Ni$_2$RhTe$_4$ (C2/m) by DFT (PBE) (remark: doubtful: it includes the strain energy of another functional's geometry) → Rh$_3$Te$_4$–Ni$_3$Te$_4$ mixing energy (C2/m endmembers as reference) -2.572 meV atom⁻¹